1. WSTe (space group R3m, No. 160), R3m-ordered, unlike-pair fraction 55%: r2SCAN+rVV10 (remark: doubtful: it includes the strain energy of another functional's geometry) energy relative to the R3m order with 40% unlike pairs -25.11 meV/atom
2. Mg2CdZn2O5 (space group R3m), R3m order with 10% unlike pairs: PBEsol+D3 (remark: doubtful: it includes the strain energy of another functional's geometry) energy relative to the R3m order with 40% unlike pairs -1.197 meV/atom